Simulation summary

| crystal | space group | theory | result |
|---|---|---|---|
| LaMnN2 | Pmmn, orthorhombic | r2SCAN meta-GGA | nearest neighbours (Mn–N) 1.96 Å; nearest neighbours (La–N) 2.49 Å |
| Ga2S3 | Cmc2_1, orthorhombic | r²SCAN+rVV10 | nearest neighbours (Ga–S) 2.23 Å |
| Ce6Mg23As | Fm-3m | r2SCAN meta-GGA | nearest neighbours (Mg–Mg) 2.98 Å; nearest neighbours (Ce–As) 2.99 Å |
| HfTi2Al2 | P4/mbm, tetragonal | r2SCAN meta-GGA | nearest neighbours (Al–Al) 2.56 Å; nearest neighbours (Ti–Al) 2.67 Å; nearest neighbours (Hf–Al) 2.95 Å |